Simulation summary

- green phase CuDy2BaO5: r2SCAN (remark: 4f levels left out) distance to the convex hull 0.0 meV per atom, mass density 8.21 g cm⁻³, non-4f contribution to the total magnetic moment 0.00 μB per formula unit
- HfP2O7 (hafnium pyrophosphate) (Pnnm, No. 58): r2SCAN hydrostatic pressure coefficient of the energy gap 42.8 meV/GPa, calculated V(dE_g/dV) -6.74 eV, calculated slope of the minimum direct gap vs. ln(V/V0) -6.74 eV, bulk modulus 157 GPa
- Ca4Ni2CuC5 (C2/m): r2SCAN L* (CIELAB colour) 62, CIELAB a* (+ red, − green) -1, CIELAB b* 2, CIE 1976 a,b chroma 2
- Co2LiGe (Fm-3m, No. 225): r2SCAN E_f -0.07 eV atom⁻¹
- CrON (C2/m, No. 12): r2SCAN mean Bader effective charge QB of Cr 1.87 e, mean Bader effective charge QB of O -1.11 e, mean Bader effective charge QB of N -0.76 e
- cubic perovskite CoCaH3: r2SCAN net magnetic moment μ 0.00 Bohr magnetons per atom
- Cr2Gd2C3 (C2/m, No. 12): r2SCAN G 67.6 GPa, Young's modulus (Y) 176 GPa, Poisson's ratio σ 0.30, mass density 7.82 g cm⁻³, bulk modulus 146 GPa, A^U 0.72
- GaIn3La2 (Pmm2, No. 25): r2SCAN mean Bader effective charge QB of La 1.44 e, mean Bader effective charge QB of In -0.71 e, mean Bader effective charge QB of Ga -0.76 e